crystal	symmetry	case	theory	substitution energy [eV]
Li₂NaAsO₄	#31	P_{O} center (site 2 of 3), 1 in 16	r²SCAN	5.56